Calculations on Sr and Hf co-doped wurtzite GaN (4.17% and 4.17% of cation sites, respectively) (zero stress, single Ga44Sr2Hf2N48 SQS, lowest-energy unconstrained switching path found, 48 f.u. reversed) with HSE06 on r2SCAN+rVV10 geometries yield a theoretical band gap (at the transition state) of 2.58 eV.
Calculations on In-substituted Pbca HfO2 (antipolar orthorhombic), In/(all cations) = 6.25%, compensating O vacancy site fraction = 1.56% (on a (001) polar-phase template at +2% epitaxial strain, in its own energetically favored orientation, one Hf30In2O63 quasirandom configuration) with r2SCAN+rVV10 (remark: not checked against measurements) yield a theoretical band gap (counting any defect levels) of 4.10 eV.
Calculations on (V, Li) co-doped rutile TiO2 with 3 V and 1 Li on Ti sites in 16 formula units (stress-free P1 structure, lowest-energy arrangement identified) with DD-PBE0 on r2SCAN+rVV10 geometries (remark: not checked against measurements) yield a theoretical band gap of 2.55 eV.
Calculations on zinc blende BeO with Mg on 8.33% of the cation sites (stress-free, one quasi-random Be44Mg4O48 cell) with r2SCAN+rVV10 (remark: the same calculation in HSE06 missed its lab check) yield a theoretical band gap (counting any defect levels) of 7.52 eV.
Calculations on (Sr, Zr) co-substituted perovskite BaTiO3 (1 Sr on Ba sites and 1 Zr on Ti sites per 8 formula units) (one SQS supercell relaxed to zero stress, R3m symmetry) with r2SCAN+rVV10 (remark: not checked against measurements) yield a theoretical band gap of 2.85 eV.
Calculations on polar orthorhombic (Pca21) Hf0.5Zr0.5O2 with Ba on 6.25% of the cation sites and Ta on 12.5% of the cation sites (stress-free, one quasi-random Hf13Zr13Ta4Ba2O64 cell, uniform polarization reversal through the tetragonal structure) with HSE06 on r2SCAN+rVV10 geometries yield a theoretical band gap (at the transition state) of 4.89 eV.
Calculations on Y-substituted Pbca HfO2 (antipolar orthorhombic), Y/(all cations) = 12.5%, compensating O vacancy site fraction = 3.12% (on a (111) polar-phase template at +2% epitaxial strain, in its own energetically favored orientation, one Hf28Y4O62 quasirandom configuration) with LDA (remark: not checked against measurements) yield a theoretical band gap (counting any defect levels) of 3.95 eV.
Calculations on N/F anion-codoped Pca21 HfO2, N on 3.12% and F on 3.12% of the anion sublattice (Hf32O60N2F2 cell relaxed to zero stress, P reversal in 32 f.u., lowest-energy path obtained with no constraints imposed) with HSE06 on r2SCAN+rVV10 geometries yield a theoretical band gap (at the transition state) of 5.54 eV.